Computed values

crystal, expt., functional, remark, result
monolayer PbI2 on Ti2CCl2, -, r2SCAN+rVV10 with HSE06 band edges, "this method failed a lab check: a barrier's change between two contacts, against spectra", Schottky barrier Φp 1.84 eV
4H-SiC covered by a-Ti0.8Hf0.2O2, -, r2SCAN with hybrid band edges, a learned potential made the glass, valence band offset Ev(4H-SiC) − Ev(Ti0.8Hf0.2O2) 2.02 eV
4H-SiC covered by a-SiO2, "the interface of SiO2 with SiC (4H): valence band offset 2.9 eV (SiC's edge is the higher, (0001) face, internal photoemission)", r2SCAN with hybrid band edges, a learned potential made the glass, valence band offset Ev(4H-SiC) − Ev(SiO2) 3.52 eV
fcc Pb (110) on cubic PbSe (110), -, r2SCAN+rVV10 with HSE06 band edges, this method failed a lab check: a barrier's change between two metals on one substrate, Schottky barrier Φp 0.589 eV
MgSc on amorphous Al2O3, -, r2SCAN with HSE06 band edges, a learned potential made the glass; doubtful, Schottky barrier Φp 4.99 eV